DFT results

| formula | symmetry | system | theory | result |
|---|---|---|---|---|
| L21 MnFe2Si | - | Pt-on-Fe substitution (Pt_Fe), on 1 of 16 sublattice sites | DFT-PBEsol | lattice parameter along the a axis 5.560 Å; average of the 8 shortest interatomic distances from the doping site 2.495 Å; ΔV/V (per-atom volumes) 2.092 % |
| MnB | Cmcm | Fe substituting for Mn, 1 in 12 | DFT-r2SCAN | lattice parameter along the a axis 2.970 Å; cell length b 7.638 Å; lattice parameter c 2.941 Å; average of the 7 shortest interatomic distances from the doping site 2.189 Å; ΔV/V (per-atom volumes) -0.044 % |